| formula | symmetry | system | functional | remark | result | lab value |
|---|---|---|---|---|---|---|
| Co4NiTa | F-43m, no. 216 | - | GGA-PBEsol | without LO-TO splitting | highest-frequency Γ mode without LO–TO splitting 426 1/cm | - |
| Cd2BeTe3 | P3m1, no. 156 | - | r²SCAN | without LO-TO splitting | highest-frequency Γ mode without LO–TO splitting 472 1/cm | - |
| SnZnF6 | R-3, no. 148 | (0001)-plane biaxial strain: +1.5% | r²SCAN | - | total (electronic + ionic) dielectric constant 6 | - |
| MgBaH2O2At2 | Cm, no. 8 | - | GGA-PBEsol | - | polycrystalline transverse sound velocity 1.101 km s⁻¹; elastic Debye temperature θ_D 129.3 K | - |
| Al8P7As | F-43m | - | PET-MAD-S 1.6+D3(BJ) (machine-learned potential) | - | volume per atom 21 Å^3/atom | - |
| ZnMgK2STe2 | Cm, no. 8 | - | PET-OMat-S (machine-learned potential) | - | heat of formation -1.0 eV per atom | - |
| Ba2SrAl2As4 | C2/m | - | HSE | - | calculated minimum direct energy gap 0.893 eV | - |
| Au3Ag | Pmm2 | - | HSE | - | density of states within about 0.2 eV of the Fermi energy 0.266 states/eV per atom; average v_F 13.27 10⁵ m/s | - |
| ordered In0.625Al0.375P | Cm, no. 8 | - | r²SCAN | - | volume per atom 24 Å^3/atom | - |
| zinc-blende ZnS | - | - | mBJ | - | calculated minimum direct energy gap 3.727 eV | band gap = 3.68 eV (zincblende, 300 K) |
| Ca2Au2SeTeF2 | P4mm | - | r²SCAN | without LO-TO splitting | highest-frequency Γ mode without LO–TO splitting 299 1/cm | - |
| ferroelectric NbLiO3 | - | (0001)-plane biaxial strain: -2% | GGA-PBEsol | - | calculated minimum direct energy gap 3.573 eV | unstrained NbLiO3 (R3c): smallest direct gap = 3.9 eV (single crystal, 298 K, direct transition) |